When the initial uptake of (2,4-dimethylpentadienyl)(ethylcyclopentadienyl)ruthenium after the inhibitor butylphosphonic acid (100 Pa; a layer with a one-molecule gap in each cell wherever it stays) on TiN(100) (bare) versus OH-terminated a-SiO<sub>2</sub> at 4.1 per nm² (precursor partial pressure 10 Pa) is calculated with transition-state theory on r2SCAN+rVV10 (no better than guessing on published processes) (remark: this method missed its lab check on sticking probabilities; first steps on ideal surfaces, not a film's selectivity; one patch of a glass that a learned potential made; the slab has a lower form; this approach missed its lab check on selectivity; uptake on SiO2 is rough; uptake on TiN(100) may be too low), the log10 of the uptake rate on TiN(100) over that on SiO2 (150 °C) is -41.7, the log10 of the uptake rate on TiN(100) over that on SiO2 (250 °C) is -33.5 and the log10 of the uptake rate on TiN(100) over that on SiO2 (350 °C) is -28.4.